First-principles data

gas-phase ion-pair formation e⁻ + Co(CO)2(NO)(NCMe) → Co(CO)2(NCMe)⁺ + NO⁻ + e⁻, NCMe: acetonitrile; r2SCAN-D4//ωB97X-D3(BJ) (remark: not checked against measurements); minimum energy thermochemically required for the reaction at 0 K 8.41 eV
gas-phase dissociative electron attachment e⁻ + Nb(vinyl)F4 → NbF4⁻ + C2H3; B2GP-PLYP-D3(BJ)//ωB97X-D3(BJ) (remark: not checked against measurements); minimum energy thermochemically required for the reaction at 0 K 1.21 eV
gas-phase dissociative electron attachment e⁻ + InBr3(NHMe2) → InBr2(NHMe2) + Br⁻; B2GP-PLYP-D3(BJ)//ωB97X-D3(BJ) (remark: not checked against measurements); minimum energy thermochemically required for the reaction at 0 K 0.31 eV
gas-phase ion-pair dissociation e⁻ + V(O)H → VO⁺ + H⁻ + e⁻; ωB97M-V//ωB97X-D3(BJ) (remark: not checked against measurements); minimum energy thermochemically required for the reaction at 0 K 9.04 eV
the gas-phase dissociative ionization e⁻ + SeCl2 → SeCl + Cl⁺ + 2 e⁻; ωB97M-V//ωB97X-D3(BJ) (remark: not checked against measurements); minimum energy thermochemically required for the reaction at 0 K 15.44 eV
gas-phase ion-pair formation e⁻ + AlMe2(dmae) → AlMe2⁻ + dmae⁺ (rearranged) + e⁻, dmae: 2-dimethylaminoethoxo; ωB97M-V//ωB97X-D3(BJ) (remark: not checked against measurements); minimum energy thermochemically required for the reaction at 0 K 9.87 eV
the gas-phase dissociative ionization e⁻ + Hf(MeCp)2(OMe) → Hf(MeCp)2 + OCH3⁺ (rearranged) + 2 e⁻; PBE0-D3(BJ)//ωB97X-D3(BJ) (remark: not checked against measurements; a ground state's spin is unsure); minimum energy thermochemically required for the reaction at 0 K 12.24 eV
gas-phase ion-pair formation e⁻ + GaH3(OMe2) → GaH2(OMe2)⁺ + H⁻ + e⁻; ωB97M-V//ωB97X-D3(BJ) (remark: not checked against measurements); minimum energy thermochemically required for the reaction at 0 K 8.19 eV
dissociative electron capture by gaseous VOF3 to give VF3 + O⁻; B2GP-PLYP-D3(BJ)//ωB97X-D3(BJ) (remark: not checked against measurements); minimum energy thermochemically required for the reaction at 0 K 4.87 eV
the gas-phase ion-pair formation e⁻ + RhCl(PF3) → Rh(PF3)⁺ + Cl⁻ + e⁻; ωB97M-V//ωB97X-D3(BJ) (remark: not checked against measurements; a ground state's spin is unsure); minimum energy thermochemically required for the reaction at 0 K 7.27 eV
gas-phase ion-pair dissociation e⁻ + AlCl2 → AlCl⁺ + Cl⁻ + e⁻; ωB97M-V//ωB97X-D3(BJ) (remark: not checked against measurements); minimum energy thermochemically required for the reaction at 0 K 8.54 eV
gas-phase dissociative ionization e⁻ + Ti(OMe)4(OH2) → Ti(OMe)3(OH2)⁺ + OCH3 + 2 e⁻; r2SCAN-D4//ωB97X-D3(BJ) (remark: not checked against measurements); minimum energy thermochemically required for the reaction at 0 K 9.06 eV